| compound | space group | case | method | surface formation energy [J m⁻²] |
|---|---|---|---|---|
| GaRh2Sr2 | C2/c, No. 15 | (11-1) surface plane | r²SCAN+rVV10 | 0.9 |
| HgSb2 | P-3m1 | (0001) surface | r²SCAN+rVV10 | 0.4 |
| SnAgCu2 | P6_3/mmc, No. 194 | (10-11) surface plane | r2SCAN | 1.0 |
| Ni2TmGe2 | I4/mmm, No. 139 | (103) surface plane, spin polarisation off | r2SCAN | 1.2 |